formula	system	functional	remark	⟨d⟩ of the stretching bonds [angstrom]
amorphous SiO2 with a surface OH density of 4.1 nm⁻²	band of the Si-O stretch of OH bonded to Si (mixed with the bend of OH bonded to Si; motion of the slab's own bonds; the highest in wavenumber of 3 such; one mode per cell) at the reacting site after the step (O)2Hf(NEtMe)2* + H2O → (O)2Hf(NEtMe)(OH)* + HNEtMe (earlier: Hf(NEtMe)4 binds at O-H and loses NEtMe as HNEtMe, then the grafted group loses NEtMe as HNEtMe to another O-H), 1.5 nm² cell	rev-vdW-DF2	one small patch, and a learned potential made the glass; the product may have lower forms	1.607